DFT results

## Ir-Cu compound IrCu [C2/m, no. 12], (100) facet, film thickness 4.3 Å
r2SCAN meta-GGA results
vacuum work function: 5.18 eV

## hafnium tantalum silicide HfTaSi [P4/nmm, no. 129], (100) facet, film thickness 7.6 Å
HSE06 hybrid DFT results
vacuum work function: 4.24 eV

## NiCu2 [P-3m1], (0001) surface, 12.2 Å film
r2SCAN+rVV10 results
remark: doubtful
vacuum work function: 5.04 eV

## SrMgZn2Ge2, (11-20) film, about 9 Å thick (on the ordered crystal's own axes), with In for the outermost Zn
r2SCAN meta-GGA results
vacuum work function: 3.94 eV

## CaZr4Zn5 [P4/mmm], (101) surface, 13.2 Å film
AM05 results
vacuum work function: 2.95 eV

## BaPd2Al5 [Immm], (100) surface, 10.4 Å film
BEEF-vdW results
vacuum work function: 4.02 eV

## ruthenium zinc silicide RuZn2Si [P63/mmc, no. 194], (10-10) facet, film thickness 3.4 Å
r2SCAN meta-GGA results
vacuum work function: 3.94 eV

## yttrium rhodium germanide YRh4Ge2 [P42/mnm, no. 136], (001) facet, film thickness 9.6 Å
optB88-vdW results
vacuum work function: 4.59 eV

## La-Pd-Sn compound La2Pd6Sn [P-3m1, no. 164], (10-11) facet, film thickness 7.7 Å
GGA-PBEsol results
vacuum work function: 2.98 eV

## Sr2FeO3Br [P4/nmm, no. 129], sheet, 1L nanosheet
DFT-LDA results
vacuum work function: 5.28 eV

## Mg3Y3PtSi2 [P-62m], (10-10) surface, 18.6 Å film
DFT-LDA results
vacuum work function: 2.69 eV

## Ir2NiCu2Al5 [Amm2], (010) surface, 6.3 Å film
r2SCAN+rVV10 results
vacuum work function: 4.85 eV

## In2GaN3 [P-3m1], (10-10) surface, 11.0 Å film
LAK results
vacuum work function: 5.15 eV

## Zr-Nb-Pd compound Zr3NbPd2, (110) film, ~10 Å thick ({110} of the parent cubic lattice), outermost Pd replaced by Cu
GGA-PBEsol results
vacuum work function: 3.93 eV

## Ti-Co-Ga compound Ti3Co2Ga3 [P-62m, no. 189], (10-10) facet, film thickness 22.8 Å
r2SCAN+rVV10 results
vacuum work function: 4.16 eV

## Au-Ag-Al compound Au2AgAl [P4/mmm, no. 123], (110) facet, film thickness 4.4 Å
SOGGA results
vacuum work function: 4.53 eV

## Y-Ru-Ni compound Y3Ru2Ni [P4/mmm, no. 123], (101) facet, film thickness 9.6 Å
GGA-PBEsol results
vacuum work function: 3.23 eV

## niobium titanium molybdenum sulfide NbTi2Mo2S10 [Cm, no. 8], sheet, 2-layer slab
rVV10 results
vacuum work function: 6.22 eV

## Mo-Pd compound Mo2Pd3, (001) film, ~10 Å thick ({100} of the parent cubic lattice), outermost Pd replaced by Ag
r2SCAN meta-GGA results
vacuum work function: 4.07 eV

## Mg-Sc-Pd-Sn compound MgSc2Pd4Sn [R-3m, no. 166], (11-20) facet, film thickness 4.6 Å
WC results
vacuum work function: 3.50 eV

## Mn-Fe-Co compound MnFe2Co [P-6m2, no. 187], (11-20) facet, film thickness 7.3 Å
GGA-PBEsol results
remark: doubtful
vacuum work function: 4.24 eV

## La-Pt compound LaPt [Fm-3m, no. 225], (110) facet, film thickness 12.6 Å
HSE06 hybrid DFT results
vacuum work function: 3.13 eV

## Au-Cu compound AuCu5 [P-62m, no. 189], (10-10) facet, film thickness 7.8 Å
HSE06 hybrid DFT results
vacuum work function: 4.28 eV

## Ir-Ni compound IrNi4, (100) film, ~8 Å thick ({310} of the parent cubic lattice), outermost Ni replaced by Fe
GGA-PBEsol results
vacuum work function: 4.59 eV

## MoBiO4 [Pnc2], (010) surface, 5.4 Å film
DFT-LDA results
remark: doubtful
vacuum work function: 4.64 eV

## Pt-Cu compound Pt3Cu2 [R-3m, no. 166], (0001) facet, film thickness 10.8 Å
r2SCAN+SOC results
vacuum work function: 5.71 eV

## Mo-Fe compound MoFe4 [I4/mmm, no. 139], (101) facet, film thickness 8.4 Å
WC results
vacuum work function: 3.83 eV

## Y-Au-Ga compound YAu2Ga2 [I4/mmm, no. 139], (100) facet, film thickness 6.0 Å
rMS-RPBEl results
vacuum work function: 3.82 eV

## tin bismuth telluride Sn4BiTe5 [I4/m, no. 87], (110) facet, film thickness 21.1 Å
r2SCAN meta-GGA results
vacuum work function: 3.79 eV

## ytterbium gold silicide YbAu2Si2, (100) film, roughly 11 angstroms thick
r2SCAN meta-GGA results
vacuum work function: 4.46 eV

## MoPt5Cu4 [P4/mmm], (110) surface, 3.9 Å film
vdW-DF-cx results
vacuum work function: 5.26 eV

## Hf-Ru-Zn compound Hf3RuZn2, (110) film, approx. thickness 9 Å, Os instead of the outermost Ru
HSE06 hybrid DFT results
vacuum work function: 4.43 eV